DFT results

crystal	symmetry	system	method	remark	result
AlMoPt6	P4/mmm	-	HSE12	-	D(E) averaged from about 0.2 eV below to about 0.2 eV above EF 0.452 states/eV per atom
Ir2PtNi	I-4m2	-0.75% biaxial strain in the (001) plane	vdW-DF-cx	-	D(E) averaged from about 0.2 eV below to about 0.2 eV above EF 1.157 states/eV per atom; mean magnitude of the group velocity on the Fermi surface 3.470 10⁵ m/s; strain energy 2.179 meV per atom; mean in-plane stress σ∥ (positive = tensile) -3.853 GPa
MgLa2	Cmcm	biaxially strained by +1% in the (001) plane, cell otherwise fixed	r2SCAN	-	D(E) averaged from about 0.2 eV below to about 0.2 eV above EF 1.119 states/eV per atom; strain energy 1.342 meV per atom; mean in-plane stress σ∥ (positive = tensile) 0.660 GPa
hafnium digermanide	Cmcm	uniaxial [001] strain of +2%	mTASK	-	D(E) averaged from about 0.2 eV below to about 0.2 eV above EF 0.225 states/eV per atom
Ag2HgSnSe2Te2	Fmm2	-	LDA	-	D(E) averaged from about 0.2 eV below to about 0.2 eV above EF 0.114 states/eV per atom
MgNi2Cu3	P6/mmm	-	HSE12s	doubtful: the k-mesh, or the interpolation on it, may be too coarse	D(E) averaged from about 0.2 eV below to about 0.2 eV above EF 0.283 states/eV per atom
orthorhombic BaNi2P4	-	-	vdW-DF-cx	-	D(E) averaged from about 0.2 eV below to about 0.2 eV above EF 0.313 states/eV per atom
GaB3As4	R3m	P = 10 GPa	PBEsol	-	D(E) averaged from about 0.2 eV below to about 0.2 eV above EF 0.121 states/eV per atom
WSTe	C2/m	-	r2SCAN	-	D(E) averaged from about 0.2 eV below to about 0.2 eV above EF 0.312 states/eV per atom
WVRh6	P-6m2	-	vdW-DF2	-	D(E) averaged from about 0.2 eV below to about 0.2 eV above EF 0.713 states/eV per atom
MgRuGa	Pmmm	+0.8% biaxial strain in the (100) plane	optB88-vdW	-	D(E) averaged from about 0.2 eV below to about 0.2 eV above EF 0.607 states/eV per atom; mean magnitude of the group velocity on the Fermi surface 4.435 10⁵ m/s; strain energy 0.963 meV per atom; mean in-plane stress σ∥ (positive = tensile) 1.050 GPa
Sc2NiZn3	R-3m	-	r2SCAN	-	D(E) averaged from about 0.2 eV below to about 0.2 eV above EF 0.621 states/eV per atom; polarization-averaged intraband plasma energy 4.698 eV; ab-plane unscreened plasma frequency 4.782 eV; Drude ħω_p (c-axis component) 4.526 eV; direction-averaged ρλ 10.83 10⁻¹⁶ Ω m²; in-plane ρλ product 10.54 10⁻¹⁶ Ω m²